## K₃Bi₂P₃O₁₂ (C2/c)
r2SCAN meta-GGA results
mh* (3° from c*): 3.6 mₑ
mh at 3° to [100]: 4.9 mₑ

## CoBaLi₂O₄ (I4̄2m)
r²SCAN+U results
hole eff. mass (ab plane): 2.7 mₑ
m*h,∥c: 3.8 mₑ

## Li₄GeIrO₆ (C2)
r2SCAN meta-GGA results
mh at 8° to [100]: 1.9 mₑ
mh* (8° from c*): 5.9 mₑ
b-axis hole effective mass: 6.3 mₑ

## Ho₂O₂S (P3̄m1)
r2SCAN meta-GGA results
hole eff. mass (ab plane): 0.76 mₑ
m*h,∥c: 5.5 mₑ

## Tc₂O₅F₄ (P2₁/c)
r²SCAN+rVV10 results
mh* (3° from c*): 34 mₑ

## Ho2SiO4S (Pbcm)
r2SCAN meta-GGA results
b-axis hole effective mass: 0.30 mₑ
m*h,∥c: 7.0 mₑ

## C₈H₉N₃O₃ (P2₁)
r²SCAN+rVV10 results
b-axis hole effective mass: 2.3 mₑ
effective hole mass parallel to a: 4.0 mₑ

## NdTbO₂CN₂ (P3m1)
r2SCAN meta-GGA results
hole eff. mass (ab plane): 3.4 mₑ
m*h,∥c: 2.5 mₑ

## Ac₂AsH₂Cl (P3̄m1)
r2SCAN meta-GGA results
hole eff. mass (ab plane): 0.41 mₑ
m*h,∥c: 12 mₑ

## MgSb4Te7 (P-3m1)
r²SCAN+rVV10 results
hole eff. mass (ab plane): 0.17 mₑ
m*h,∥c: 0.34 mₑ

## WTlH₂Cl₈ (P1̄)
r²SCAN+U+rVV10 results
mh* (6° from c*): 1.9 mₑ
effective mass of holes at an angle of 12° to [110]: 2.8 mₑ
effective mass of holes at an angle of 16° to [11̄0]: 8.1 mₑ

## Co2VO3(PO4) (Cm)
r²SCAN+U results
effective mass of holes at an angle of 3° to [101̄]: 5.5 mₑ
effective mass of holes at an angle of 19° to [101]: 7.7 mₑ
b-axis hole effective mass: 13 mₑ

## UOSeBr (R3m)
r²SCAN+rVV10 results
hole eff. mass (ab plane): 6.3 mₑ
m*h,∥c: 17 mₑ

## triclinic CaHPO₄ (P1)
r2SCAN meta-GGA results
effective mass of holes at an angle of 10° to [111̄]: 7.9 mₑ
effective mass of holes at an angle of 13° to [111]: 26 mₑ

## Fr₄IBr₃ (Cmmm)
r²SCAN+rVV10 results
m*h,∥c: 2.4 mₑ
effective hole mass parallel to a: 6.0 mₑ
b-axis hole effective mass: 7.1 mₑ

## CsKMgCl4 (P21/m)
r²SCAN+rVV10 results
b-axis hole effective mass: 0.83 mₑ
mh at 4° to [100]: 13 mₑ

## LiCu₂BP₂O₁₀H₂ (P2₁2₁2₁)
r2SCAN meta-GGA results
effective hole mass parallel to a: 15 mₑ
b-axis hole effective mass: 50 mₑ

## Sn3TeSeS (P21/m)
r²SCAN+rVV10 results
b-axis hole effective mass: 0.14 mₑ
mh at 10° to [100]: 0.27 mₑ
mh* (10° from c*): 2.3 mₑ

## NpY₃Tl₃Se₈ (R3̄m)
r²SCAN+rVV10 results
hole eff. mass (ab plane): 0.59 mₑ
m*h,∥c: 0.21 mₑ

## CrK₂H₂F₈ (P2₁/c)
r²SCAN+U results
b-axis hole effective mass: 43 mₑ
hole band mass in a direction inclined at 10° to [001]: 45 mₑ

## TlFr₂F₃ (Cmcm)
r2SCAN meta-GGA results
m*h,∥c: 0.56 mₑ
b-axis hole effective mass: 0.66 mₑ
effective hole mass parallel to a: 4.4 mₑ

## Ti₂NpK₃Te₆ (C2/m)
r²SCAN+rVV10 results
effective hole mass parallel to a: 0.76 mₑ
b-axis hole effective mass: 1.1 mₑ
out-of-plane hole effective mass (⊥ ab): 11 mₑ

## C₂₇H₃₄N₆RuSi₃ (R3)
r²SCAN+rVV10 results
m*h,∥c: 46 mₑ

## C₁₂H₁₉BO₃ (P1̄)
r²SCAN+rVV10 results
hole mass 7° off the bc-plane normal: 9.5 mₑ
effective mass of holes at 14° to the ac-plane normal: 20 mₑ

## VS₂O₈ (P1)
r²SCAN+U results
hole band mass in a direction inclined at 3° to [001]: 20 mₑ

## RbTaP₂O₈ (P3̄)
r2SCAN meta-GGA results
hole eff. mass (ab plane): 6.9 mₑ
m*h,∥c: 3.5 mₑ

## Ba₃P₂O₈ (R3̄m)
r2SCAN meta-GGA results
hole eff. mass (ab plane): 4.9 mₑ
m*h,∥c: 1.8 mₑ

## CdRb₂Br₄ (P2₁/m)
r²SCAN+rVV10 results
b-axis hole effective mass: 0.42 mₑ
mh at 2° to [100]: 16 mₑ
mh* (2° from c*): 39 mₑ

## RhLi₂Rb₃F₉ (P3̄m1)
r2SCAN meta-GGA results
hole eff. mass (ab plane): 20 mₑ

## Dy₃SmS₆ (P2₁/m)
r2SCAN meta-GGA results
effective mass of holes at an angle of 2° to [101̄]: 0.35 mₑ
b-axis hole effective mass: 1.5 mₑ
effective mass of holes at an angle of 3° to [101]: 2.0 mₑ

## Dy₃CeK₃Se₈ (R3̄m)
r²SCAN+rVV10 results
hole eff. mass (ab plane): 0.74 mₑ
m*h,∥c: 8.4 mₑ

## Ca₂KCs₂Cl₇ (I4/mmm)
r²SCAN+rVV10 results
hole eff. mass (ab plane): 4.2 mₑ
m*h,∥c: 33 mₑ